First-principles data

We ran LAK on r2SCAN geometries on an O atom (bonded to 3 In and 1 Ga; 2.76 Å from the defect) at an O vacancy (charge 0; the missing O was bonded to 2 In and 2 Ga; nearest metals Ga at 1.5 Å, Ga at 1.7 Å, In at 2.5 Å, In at 2.7 Å and In at 3.6 Å) in amorphous indium-gallium oxide (3:1 In:Ga) (remark: such values missed their lab check; a learned potential made the glass) and found that its ¹⁷O QCC (C_Q) is 1.45 MHz.
When Si-Sn bond oxidation in an aqueous medium with H2O2 as the oxidizing agent (SiGeSn represented by a SiH2(OH)-SnH3 cluster) (microsolvated by 3 additional H2O, etchant at 1 M, multistep oxidative route, not the lowest identified) is calculated with LC-ωPBE-D3(BJ)/SMD//B3LYP-D4 (remark: this method missed its lab check), the largest free energy barrier at 25 °C measured from the reactants or any preceding minimum is 110.3 kJ mol⁻¹.
When an ordered monolayer of the carboxylic acid C7HF5O2 (R-COOH → RCOO* + ½ H2, R = pentafluorophenyl) on pristine Rh(111) (molecules packed at 2.68 per nm², 1 to a cell) is calculated with BEEF-vdW on rev-vdW-DF2 geometries (remark: not checked against measurements), the ΔE_rxn per molecule (vs uncoated surface + gas, negative if favourable) is -0.93 eV and the bare-surface work function Φ0 is 5.35 eV.
When diffusion of the interstitial C in bulk Al3Sc is calculated with rev-vdW-DF2 (remark: the same calculation in r2SCAN missed its lab check), the migration energy (Em) is 1.77 eV.
We ran HISS on Zn on Si's site next to Zn on Si's site in diamond cubic Si (space group Fd-3m) (net spin 1 μB at charge -1 and 0 μB at charge -2) and found that its configuration-coordinate difference ΔQ between the q = -1 and q = -2 equilibrium geometries is 1.04 amu^½ Å and its maximum ionic displacement between the -1 and -2 charge states is 0.06 angstrom.
We ran RPBE on Cl diffusion in fcc Cu along the Σ3 (112) symmetric tilt grain boundary with tilt axis [1-10] (remark: the same calculation in r2SCAN missed its lab check; may depend on the cell's width) and found that its Q along [1-10] (formation + migration) is 0.87 eV, its minimum activation energy over directions, referenced to bulk diffusion is -0.37 eV and its activation enthalpy of s·δ·Dgb relative to volume diffusion, lowest-energy direction is -0.90 eV.
We ran PBE0-D3(BJ) on r2SCAN+rVV10 geometries on the reaction Si-N + H2 → Si-H + H-N of one molecule with one Si-N bond in amorphous Hf2Si2O5N2 network (at one 1.68 Å bond picked as typical, with the attacked Si bonded to 2 O and 2 N, and the leaving N to 2 Si and 1 Hf at angles of 126° and 134° to the bond) (remark: a learned potential made the glass) and found that its calculated band gap Eg at Γ of the pristine host (no molecule present) is 5.32 eV and its calculated Γ–Γ gap of the periodic cell at the reactant-complex geometry is 5.34 eV.
We ran DFT (PBEsol) on interstitial H at the coincidence interface of tetragonal MoSi2(110) with Ti(0001) (A = 0.71 nm² per solute, coincidence lattice of 4:9 surface meshes, azimuthal rotation 0.1°, Ti strained by 2.8% and 2.5%) (remark: the same calculation in r2SCAN missed its lab check; an idealized interface, with no sites tried inside the Ti; the conductor would break within itself first) and found that its Δ(2γ_int) per solute atom in the Rice-Wang model, solute on the MoSi2 fracture surface (negative = embrittling) is 0.47 eV.